single layer of MoS₂ in which 2.9 sulfur atoms per nm² have each been exchanged for 2 O, lateral cell area of 1.40 nm² by r²SCAN+rVV10 (remark: a rebuilt layer, which a real surface needn't reach; this coverage is unstable against its neighbours, or a lower structure was missed) -> mean Bader charge of lifted surface Mo bonded to 4 O from the added atoms, before modification 1.33 e, post-modification mean Bader charge, lifted surface Mo bonded to 4 added O 2.38 e
hydroxylated bixbyite In2O3(111), with 3.4 bridging OH per nm², after adsorbing 4.5 HCl per nm², 1.78 nm² cell by r²SCAN+rVV10 (remark: a rebuilt layer, which a real surface needn't reach) -> average Bader charge, before surface modification, on surface In atoms that receive 1 added Cl 1.93 e, post-modification mean Bader charge of surface In bound to 1 added Cl 1.94 e, mean d(In–O) of intact back bonds, pre-modification, surface In receiving 1 added Cl 2.184 Å, mean bond distance from surface In carrying 1 added Cl to its back-bonded O neighbours, intact bonds, after modification 2.185 Å
otherwise clean, siloxane-terminated (0001) surface of α-quartz SiO₂ at an adsorbed HCl coverage of 3.5 nm⁻², lateral cell area of 1.44 nm² by r²SCAN+rVV10 (remark: a rebuilt layer, which a real surface needn't reach) -> mean Bader charge of lifted surface O bonded to 1 H from the added atoms, before modification -1.67 e, post-modification mean Bader charge, lifted surface O bonded to 1 added H -1.43 e, average length of the intact O–Si back bonds before surface modification (lifted surface O bonded to 1 added H) 1.608 Å, mean d(O–Si) of intact back bonds after modification (lifted surface O bearing 1 added H) 1.609 Å
hydroxylated rutile SnO2(110), with 4.7 terminal OH and 4.7 bridging OH per nm², after adsorbing 1.6 HF per nm², 1.29 nm² cell by r²SCAN+rVV10 (remark: sensitive to the slab's thickness) -> average Bader charge, before surface modification, on surface O atoms that receive 1 added H -1.24 e, post-modification mean Bader charge of surface O bound to 1 added H -1.23 e
Cl/Cu(100) with 15.8 Cl atoms nm⁻² adsorbed on the originally clean surface, lateral cell area of 1.01 nm² by r²SCAN+rVV10 (remark: a rebuilt layer, which a real surface needn't reach) -> mean Bader charge of lifted surface Cu bonded to 3 Cl from the added atoms, before modification -0.02 e, post-modification mean Bader charge, lifted surface Cu bonded to 3 added Cl 0.67 e, average length of the intact Cu–Cu back bonds before surface modification, for a lifted surface Cu that binds 3 added Cl 2.518 Å, mean Cu–Cu back-bond length after modification (intact bonds, lifted surface Cu bound to 3 added Cl) 2.608 Å
a rearranged form of bare monoclinic HfO2(001), after replacing 0.9 O per nm² by 2 F each, 1.05 nm² cell by r²SCAN+rVV10 (remark: a rebuilt layer, which a real surface needn't reach) -> average Bader charge, before surface modification, on surface Hf atoms that receive 1 added F 2.66 e, post-modification mean Bader charge of surface Hf bound to 1 added F 2.70 e, mean d(Hf–O) of intact back bonds, pre-modification, surface Hf receiving 1 added F 2.108 Å, mean bond distance from surface Hf carrying 1 added F to its back-bonded O neighbours, intact bonds, after modification 2.117 Å
O/Ru(101̄0) with 6.5 O atoms nm⁻² adsorbed on the originally clean surface, lateral cell area of 0.92 nm² by r²SCAN+rVV10 (remark: r2SCAN+rVV10's magnetism here may be an artefact) -> average Bader charge, before surface modification, on surface Ru atoms that receive 1 added O -0.04 e, post-modification mean Bader charge of surface Ru bound to 1 added O 0.28 e, mean d(Ru–Ru) of intact back bonds, pre-modification, surface Ru receiving 1 added O 2.637 Å, d_bb(Ru–Ru), mean over intact back bonds, after modification, surface Ru bonded to 1 added O 2.654 Å
(0001) face of β-Si₃N₄, starting from 6.0 F nm⁻² and 6.0 NH nm⁻², following replacement of 1.3 N nm⁻² at a ratio of 3 F per N, lateral cell area of 1.50 nm² by r²SCAN+rVV10 (remark: a rebuilt layer, which a real surface needn't reach) -> mean Bader charge of lifted surface Si bonded to 2 F from the added atoms, before modification 3.27 e, post-modification mean Bader charge, lifted surface Si bonded to 2 added F 3.35 e
initially bare monoclinic ZrO2(-111), after replacing 6.8 O per nm² by 2 Br each, 1.33 nm² cell by r²SCAN+rVV10 (remark: a rebuilt layer, which a real surface needn't reach) -> average Bader charge, before surface modification, on surface Zr atoms that receive 1 added Br 2.66 e, post-modification mean Bader charge of surface Zr bound to 1 added Br 2.63 e, mean d(Zr–O) of intact back bonds, pre-modification, surface Zr receiving 1 added Br 2.157 Å, mean bond distance from surface Zr carrying 1 added Br to its back-bonded O neighbours, intact bonds, after modification 2.131 Å
initially bare AlN(101̄0) surface at HF coverage of 9.7 nm⁻², lateral cell area of 0.93 nm² by r²SCAN+rVV10 (remark: a rebuilt layer, which a real surface needn't reach) -> mean Bader charge of lifted surface N bonded to 3 H from the added atoms, before modification -2.42 e, post-modification mean Bader charge, lifted surface N bonded to 3 added H -1.25 e
initially clean Si(100)-p(2×2) with buckled dimers after adsorption of 3.4 HCl molecules per nm², lateral cell area of 1.18 nm² by r²SCAN+rVV10 -> average Bader charge, before surface modification, on surface Si atoms that receive 1 added Cl -0.02 e, post-modification mean Bader charge of surface Si bound to 1 added Cl 0.67 e, mean d(Si–Si) of intact back bonds, pre-modification, surface Si receiving 1 added Cl 2.352 Å, d_bb(Si–Si), mean over intact back bonds, after modification, surface Si bonded to 1 added Cl 2.375 Å
initially bare Ge(100), with buckled dimers (p(2×2)), after adsorbing 3.1 HF per nm², 1.28 nm² cell by r²SCAN+rVV10 -> average Bader charge, before surface modification, on surface Ge atoms that receive 1 added F 0.10 e, post-modification mean Bader charge of surface Ge bound to 1 added F 0.68 e, mean d(Ge–Ge) of intact back bonds, pre-modification, surface Ge receiving 1 added F 2.529 Å, d_bb(Ge–Ge), mean over intact back bonds, after modification, surface Ge bonded to 1 added F 2.467 Å
H/Al(100) with 18.9 H atoms nm⁻² adsorbed on the originally clean surface, lateral cell area of 1.27 nm² by r²SCAN+rVV10 -> average Bader charge, before surface modification, on surface Al atoms that receive 3 added H 0.00 e, post-modification mean Bader charge of surface Al bound to 3 added H 1.42 e, mean d(Al–Al) of intact back bonds, pre-modification, surface Al receiving 3 added H 2.839 Å, d_bb(Al–Al), mean over intact back bonds, after modification, surface Al bonded to 3 added H 2.831 Å
surface formed by adsorbing 4.4 HF per nm² on hydroxylated MgO(111) with 13.1 bridging OH groups per nm², lateral cell area of 0.92 nm² by r²SCAN+rVV10 (remark: a rebuilt layer, which a real surface needn't reach) -> average Bader charge, before surface modification, on surface Mg atoms that receive 1 added F 1.75 e, post-modification mean Bader charge of surface Mg bound to 1 added F 1.75 e, mean d(Mg–O) of intact back bonds, pre-modification, surface Mg receiving 1 added F 2.067 Å, mean bond distance from surface Mg carrying 1 added F to its back-bonded O neighbours, intact bonds, after modification 2.063 Å
initially bare InP(110) surface at HF coverage of 8.2 nm⁻², lateral cell area of 1.47 nm² by r²SCAN+rVV10 (remark: a rebuilt layer, which a real surface needn't reach) -> average Bader charge, before surface modification, on surface P atoms that receive 2 added H -0.82 e, post-modification mean Bader charge of surface P bound to 2 added H 0.77 e, mean d(P–In) of intact back bonds, pre-modification, surface P receiving 2 added H 2.509 Å, mean bond distance from surface P carrying 2 added H to its back-bonded In neighbours, intact bonds, after modification 2.544 Å
GaN(0001) with 75% of the surface Ga atoms terminated by OH and 25% by H₂O, after adsorption of 7.6 HCl/nm², lateral cell area of 1.05 nm² by r²SCAN+rVV10 (remark: a rebuilt layer, which a real surface needn't reach; the polar slab has an unscreened field; the starting surface has a lower form) -> mean Bader charge of lifted surface O bonded to 1 H from the added atoms, before modification -1.26 e, post-modification mean Bader charge, lifted surface O bonded to 1 added H -1.22 e
surface obtained by adsorbing 2.7 HF per nm² on bare a-Al₂O₃, lateral cell area of 1.11 nm² by r²SCAN+rVV10 (remark: a rebuilt layer, which a real surface needn't reach; one patch of a glass that a learned potential made) -> mean Bader charge of lifted surface Al bonded to 1 F from the added atoms, before modification 2.57 e, post-modification mean Bader charge, lifted surface Al bonded to 1 added F 2.59 e, average length of the intact Al–O back bonds before surface modification (lifted surface Al bonded to 1 added F) 1.796 Å, mean d(Al–O) of intact back bonds after modification (lifted surface Al bearing 1 added F) 1.795 Å
TiN(100) slab, initially bare, with F surface coverage of 16.8 atoms per square nanometre, lateral cell area of 0.71 nm² by r²SCAN+rVV10 (remark: a rebuilt layer, which a real surface needn't reach; the slab may be too thin) -> average Bader charge, before surface modification, on surface Ti atoms that receive 1 added F 1.83 e, post-modification mean Bader charge of surface Ti bound to 1 added F 2.01 e, mean d(Ti–N) of intact back bonds, pre-modification, surface Ti receiving 1 added F 2.102 Å, mean bond distance from surface Ti carrying 1 added F to its back-bonded N neighbours, intact bonds, after modification 2.112 Å
initially bare amorphous InGaZnO4, after adsorbing 1.7 HCl per nm², 1.16 nm² cell by r²SCAN+rVV10 (remark: a rebuilt layer, which a real surface needn't reach; one patch of a glass that a learned potential made) -> average Bader charge, before surface modification, on surface O atoms that receive 1 added H -1.20 e, post-modification mean Bader charge of surface O bound to 1 added H -1.23 e, mean length of the intact back bonds to Ga, In before the modification (surface O bonded to 1 H of the added atoms) 1.864 Å, mean length of the intact back bonds to Ga, In after the modification (surface O bonded to 1 H of the added atoms) 1.930 Å
anatase TiO₂(101) following replacement of oxygen by bromine on the bare surface, 3.4 O/nm² removed and 2 Br added per O, lateral cell area of 1.16 nm² by r²SCAN+rVV10 -> average Bader charge, before surface modification, on surface Ti atoms that receive 1 added Br 2.31 e, post-modification mean Bader charge of surface Ti bound to 1 added Br 2.27 e, mean d(Ti–O) of intact back bonds, pre-modification, surface Ti receiving 1 added Br 1.963 Å, mean bond distance from surface Ti carrying 1 added Br to its back-bonded O neighbours, intact bonds, after modification 1.936 Å
a rearranged form of bare β-Ga2O3(010), after adsorbing 0.7 HF per nm², 1.37 nm² cell by r²SCAN+rVV10 (remark: a rebuilt layer, which a real surface needn't reach) -> average Bader charge, before surface modification, on surface Ga atoms that receive 1 added F 1.96 e, post-modification mean Bader charge of surface Ga bound to 1 added F 2.01 e, mean d(Ga–O) of intact back bonds, pre-modification, surface Ga receiving 1 added F 1.934 Å, mean bond distance from surface Ga carrying 1 added F to its back-bonded O neighbours, intact bonds, after modification 1.942 Å
initially bare wurtzite ZnO(10-10), after adsorbing 3.0 HBr per nm², 1.34 nm² cell by r²SCAN+rVV10 -> average Bader charge, before surface modification, on surface Zn atoms that receive 1 added Br 1.24 e, post-modification mean Bader charge of surface Zn bound to 1 added Br 1.24 e, mean d(Zn–O) of intact back bonds, pre-modification, surface Zn receiving 1 added Br 1.888 Å, mean bond distance from surface Zn carrying 1 added Br to its back-bonded O neighbours, intact bonds, after modification 1.974 Å
S/Mo(100) with 1.3 S atoms nm⁻² adsorbed on the originally clean surface, lateral cell area of 0.79 nm² by r²SCAN+rVV10 (remark: a rebuilt layer, which a real surface needn't reach; r2SCAN+rVV10's magnetism here may be an artefact) -> average Bader charge, before surface modification, on surface Mo atoms that receive 1 added S -0.07 e, post-modification mean Bader charge of surface Mo bound to 1 added S 0.14 e, mean d(Mo–Mo) of intact back bonds, pre-modification, surface Mo receiving 1 added S 2.709 Å, d_bb(Mo–Mo), mean over intact back bonds, after modification, surface Mo bonded to 1 added S 2.802 Å
initially bare NiAl(110), after adsorbing 13.0 Br per nm², 0.92 nm² cell by r²SCAN+rVV10 (remark: a rebuilt layer, which a real surface needn't reach) -> average Bader charge, before surface modification, on surface Ni atoms that receive 1 added Br -1.81 e, post-modification mean Bader charge of surface Ni bound to 1 added Br -1.30 e, mean d(Ni–Al) of intact back bonds, pre-modification, surface Ni receiving 1 added Br 2.441 Å, mean bond distance from surface Ni carrying 1 added Br to its back-bonded Al neighbours, intact bonds, after modification 2.431 Å
reconstructed hydroxylated hexagonal La₂O₃(0001) with OH groups after adsorption of 5.0 HF/nm², lateral cell area of 1.20 nm² by r²SCAN+rVV10 (remark: a rebuilt layer, which a real surface needn't reach) -> average Bader charge, before surface modification, on surface O atoms that receive 1 added H -1.39 e, post-modification mean Bader charge of surface O bound to 1 added H -1.36 e, mean d(O–La) of intact back bonds, pre-modification, surface O receiving 1 added H 2.580 Å, mean bond distance from surface O carrying 1 added H to its back-bonded La neighbours, intact bonds, after modification 2.731 Å
RuAl(110) slab, initially bare, with N surface coverage of 12.0 atoms per square nanometre, lateral cell area of 1.00 nm² by r²SCAN+rVV10 (remark: a rebuilt layer, which a real surface needn't reach; r2SCAN+rVV10's magnetism here may be an artefact) -> average Bader charge, before surface modification, on surface Ru atoms that receive 1 added N -1.94 e, post-modification mean Bader charge of surface Ru bound to 1 added N -0.80 e, mean d(Ru–Al) of intact back bonds, pre-modification, surface Ru receiving 1 added N 2.574 Å, mean bond distance from surface Ru carrying 1 added N to its back-bonded Al neighbours, intact bonds, after modification 2.673 Å
initially bare W(110), after adsorbing 4.7 O per nm², 0.85 nm² cell by r²SCAN+rVV10 -> average Bader charge, before surface modification, on surface W atoms that receive 1 added O -0.07 e, post-modification mean Bader charge of surface W bound to 1 added O 0.32 e, mean d(W–W) of intact back bonds, pre-modification, surface W receiving 1 added O 2.717 Å, d_bb(W–W), mean over intact back bonds, after modification, surface W bonded to 1 added O 2.731 Å
(100) face of cubic TaN carrying 10.4 adsorbed chlorine atoms per nm², with no adsorbates beforehand, lateral cell area of 0.77 nm² by r²SCAN+rVV10 (remark: a rebuilt layer, which a real surface needn't reach; r2SCAN+rVV10's magnetism here may be an artefact; the slab may be too thin; the starting surface has a lower form) -> average Bader charge, before surface modification, on surface Ta atoms that receive 1 added Cl 1.90 e, post-modification mean Bader charge of surface Ta bound to 1 added Cl 2.15 e, mean d(Ta–N) of intact back bonds, pre-modification, surface Ta receiving 1 added Cl 2.189 Å, mean bond distance from surface Ta carrying 1 added Cl to its back-bonded N neighbours, intact bonds, after modification 2.203 Å
Cl/Ir(111) with 1.3 Cl atoms nm⁻² adsorbed on the originally clean surface, lateral cell area of 0.76 nm² by r²SCAN+rVV10 -> average Bader charge, before surface modification, on surface Ir atoms that receive 1 added Cl -0.07 e, post-modification mean Bader charge of surface Ir bound to 1 added Cl 0.05 e, mean d(Ir–Ir) of intact back bonds, pre-modification, surface Ir receiving 1 added Cl 2.699 Å, d_bb(Ir–Ir), mean over intact back bonds, after modification, surface Ir bonded to 1 added Cl 2.721 Å